IrLa$_{2}$Ba (#166) by vdW-DF-cx -> density of states within about 0.2 eV of the Fermi energy 0.932 states/eV per atom, average Fermi velocity 3.182 10⁵ m/s
ordered MoSSe$_{0.5}$Te$_{0.5}$, isolated sheet, +2.4% biaxial strain in its plane by MGGAC (remark: doubtful) -> IP 6.09 eV
MnIrP (P-62m) by optB88-vdW -> magnetization M 1.04 μB per atom
BiMgF$_{6}$ (#12) by LDA -> density of states within about 0.2 eV of the Fermi energy 0.524 states/eV per atom